| crystal | space group | functional | result | experiment |
|---|---|---|---|---|
| SrLu2O4 (strontium lutetium oxide) | Pnma, No. 62 | r2SCAN meta-GGA | mass density 8.56 g/cm³; ΔE vs. competing phases -26 meV atom⁻¹; cohesive energy Ec 6.75 eV/atom | - |
| Nb4W2AuHg | Pmma, No. 51 | r2SCAN meta-GGA | mass density 13.40 g/cm³; ΔE vs. competing phases 120 meV atom⁻¹; cohesive energy Ec 5.67 eV/atom; N(EF) 0.59 per eV per atom | - |
| Hf26Nb2Mo4C19N13 | P4/mmm, No. 123 | r2SCAN meta-GGA | mass density 12.32 g/cm³; ΔE vs. competing phases 28 meV atom⁻¹; cohesive energy Ec 7.68 eV/atom; N(EF) 0.22 per eV per atom | - |
| Gd2Ti2O7 (gadolinium titanate) | Fd-3m, No. 227 | r2SCAN meta-GGA | mass density 6.58 g/cm³; cohesive energy Ec 6.98 eV/atom | density 6660 kg/m³ |
| Ag14Co16Mn4TeO42 | P3, No. 143 | r2SCAN+U+rVV10 | mass density 6.91 g/cm³; ΔE vs. competing phases 76 meV atom⁻¹ | - |
| ordered PbHf0.8Zr0.2O3 | R-3, No. 148 | r2SCAN meta-GGA | mass density 7.93 g/cm³; ΔE vs. competing phases 59 meV atom⁻¹; cohesive energy Ec 6.23 eV/atom | - |
| Co3Ir2Ga4Al2 | P-3m1 | DFT (PBEsol) | mass density 10.12 g/cm³; ΔE vs. competing phases 84 meV atom⁻¹; N(EF) 0.32 per eV per atom | - |
| Zn11SnTe8Se4 | P1, No. 1 | r2SCAN meta-GGA | mass density 5.50 g/cm³; ΔE vs. competing phases 58 meV atom⁻¹; cohesive energy Ec 2.57 eV/atom | - |
| BaHfTeSe2 | Pnma, No. 62 | r2SCAN+rVV10 | mass density 6.90 g/cm³; ΔE vs. competing phases 27 meV atom⁻¹; cohesive energy Ec 5.12 eV/atom | - |
| YB3C3 | Pm-3n | r2SCAN meta-GGA | mass density 4.72 g/cm³; ΔE vs. competing phases 313 meV atom⁻¹; cohesive energy Ec 6.62 eV/atom | - |
| Ag2CdSiTe3Se | Cm, No. 8 | r2SCAN+rVV10 | mass density 5.77 g/cm³; ΔE vs. competing phases 41 meV atom⁻¹; cohesive energy Ec 3.07 eV/atom | - |
| MgCO3 (magnesium carbonate) | Pnma, No. 62 | r2SCAN+rVV10 | mass density 2.97 g/cm³; ΔE vs. competing phases 45 meV atom⁻¹; cohesive energy Ec 5.82 eV/atom | MgCO3 (R-3c): density 2958 kg/m³ (293 K), cohesive energy 2725 kJ/mol, or 5.649 eV per atom (standard enthalpy of atomization) |